{"formula": "clean (001)-oriented monoclinic HfO2 surface", "case": "surface Hf atom (bonded to 6 O, and to N of the adsorbate; 0.6 Å below the adsorbate-free surface's top heavy atom) beside intact adsorbed HfCp(NMe2)3, adsorbed at an areal density of 0.95/nm²", "xc": "r2SCAN ΔSCF on r2SCAN+rVV10 geometries", "remark": "its lab check passed, but had no case like this; the surface is metastable, as it has a lower form; partly dissociated, with a bond stretched by over 18%; a bond of the surface opens; less sure for a transition metal in a compound", "Hf 4f7/2 BE shift from the substrate signal [eV]": -0.21, "Hf 4f7/2 CLS in the initial-state approximation, relative to the substrate peak [eV]": -0.16, "final-state component of the Hf 4f7/2 CLS (referenced to the substrate line) [eV]": -0.05}